DFT results

[DFT (PBEsol)] Mn2NiCuSb2 (R3m), -1.6% strain applied along the [0001] axis: magnetization M = 1.42 μB per atom
[PBE+U] VO (I4/mmm), under an applied pressure of 2 GPa: magnetization M = 0.00 μB per atom